DFT results

| crystal | case | method | remark | result |
|---|---|---|---|---|
| Cl at the Σ7 symmetric tilt grain boundary with [0001] tilt axis and (21-30) boundary plane in hcp Ru | substituting on the most open Ru site, one solute atom per 0.61 nm² | r2SCAN meta-GGA | this method missed its lab check | segregation energy relative to a substitutional site in bulk Ru (negative = favorable segregation) -2.07 eV |
| Si at the coincidence interface of Ru(0001) with β-Si3N4(0001) | one solute atom per 1.58 nm², matched at 25:3 surface cells, rotated by 30°, Si3N4 strained by 2.6% and 2.6% | GGA-PBEsol | not checked against measurements; an idealized interface, with no sites tried inside the Si3N4 | minimum segregation energy over all sites, relative to a substitutional site in bulk Ru (negative if bound) -1.14 eV |